crystal; system; theory; remark; magnitude of the energy change of the defect from one domain to the other [eV]
silicon substituted on the hafnium site at the 180° domain wall on (010) in ferroelectric Pca2_1 HfO2; tetragonal pattern kept, polar layers in register, -2% biaxial strain across the polar axis, charge 0, defect at (0, 0, 0) of the non-polar parent cell, one defect per 52 Å² of wall; r2SCAN+rVV10; not checked against measurements; 0.001